First-principles data

Calculations on a pair made of a Si-for-Hf substitution and a Ta-for-Hf substitution in ferroelectric orthorhombic hafnium(IV) oxide with HSE06 (remark: some electrons of Si_Hf–Ta_Hf(-6) may be the host's own; Si_Hf–Ta_Hf(-6) may not be converged; the host may rearrange around Si_Hf–Ta_Hf(-6)) yield a total magnetisation (charge state -6) of 1 Bohr magnetons.